Crystal	Space group	Case	Theory	Remark	Energy of the overall reaction per atom removed [eV]
fluorinated β-Ga2O3 (010) surface with an F coverage of 11.6 nm⁻²	-	reaction Ga* + 3 F* + CF3COOH(g) → Ga vacancy + GaF2(CF3COO)(g) + HF(g) at a top Ga atom (originally bonded to 3 F and 2 O), 1.37 nm² cell	rev-vdW-DF2//r2SCAN+rVV10	r2SCAN+rVV10 missed its lab check on which materials etch; the surface is metastable, as it has a lower form	3.72
bulk MnCl2	R-3m	etch reaction MnCl2(s) + H2(g) → MnHCl(g) + HCl(g)	ωB97M-V//r2SCAN+rVV10	only r2SCAN+rVV10 has a lab check's verdict	4.10
HfF4(100)	-	reaction Hf* + 4 F* + 2 CH3CN(g) → Hf vacancy + HfF4(CH3CN)2(g) at a top Hf atom (originally bonded to 6 F), 1.52 nm² cell	r2SCAN+rVV10	not checked against measurements	2.25
GaF3 in its bulk form	R-3c	etch reaction GaF3(s) + 2 Hdmae(g) → GaF(dmae)2(g) + 2 HF(g) (dmae = 2-dimethylaminoethoxide)	rev-vdW-DF2//r2SCAN+rVV10	only r2SCAN+rVV10 has a lab check's verdict	0.99
InF3(01-12)	-	reaction In* + 3 F* + 2 PEt3(g) → In vacancy + InF3(PEt3)2(g) at a top In atom (originally bonded to 6 F), 1.17 nm² cell	rev-vdW-DF2//r2SCAN+rVV10	not checked against measurements	1.51
MgCl2 in its bulk form	R-3m	etch reaction MgCl2(s) + dmpe(g) → MgCl2(dmpe)(g) (dmpe = 1,2-bis(dimethylphosphino)ethane)	RPBE//r2SCAN+rVV10	only r2SCAN+rVV10 has a lab check's verdict	0.15
amorphous ZrF4	-	reaction Zr* + 4 F* + 4 CH4(g) → Zr vacancy + Zr(CH3)4(g) + 4 HF(g) at a top Zr atom (originally bonded to 6 F), 1.39 nm² cell	ωB97M-V//r2SCAN+rVV10	r2SCAN+rVV10 missed its lab check on which materials etch; one site of one small amorphous model	12.81
PdCl2 in its bulk form	Pnnm	etch reaction PdCl2(s) + 2 C2H6(g) → Pd(C2H5)2(g) + 2 HCl(g)	RPBE//r2SCAN+rVV10	only r2SCAN+rVV10 has a lab check's verdict	2.95
amorphous HfF4	-	reaction Hf* + 4 F* + 3 HNMe2(g) → Hf vacancy + HfF(NMe2)3(g) + 3 HF(g) at a top Hf atom (originally bonded to 6 F), 1.39 nm² cell	RPBE//r2SCAN+rVV10	r2SCAN+rVV10 missed its lab check on which materials etch; one site of one small amorphous model	4.47
NiF2(110)	-	reaction Ni* + 2 F* + C2H6(g) → Ni vacancy + NiF(C2H5)(g) + HF(g) at a top Ni atom (originally bonded to 5 F), 1.20 nm² cell	HSE06-D3(BJ)//r2SCAN+rVV10	r2SCAN+rVV10 missed its lab check on which materials etch; another spin state is close in energy	6.62
fluorinated α-Al2O3(0001), θ(F) = 10.2 nm⁻²	-	reaction Al* + 3 F* + en(g) → Al vacancy + AlF3(en)(g) (en = ethylenediamine) at a top Al atom (originally bonded to 3 F and 3 O), in a rebuilt form of the surface, 1.37 nm² cell	rev-vdW-DF2//r2SCAN+rVV10	not checked against measurements; the surface has many rebuilt forms, and lower ones may exist	2.13
Y2O3 in its bulk form	Ia-3	etch reaction 1/2 Y2O3(s) + 3 HCl(g) + 2 CH3CN(g) → YCl3(CH3CN)2(g) + 1.5 H2O(g)	rev-vdW-DF2//r2SCAN+rVV10	only r2SCAN+rVV10 has a lab check's verdict	-0.98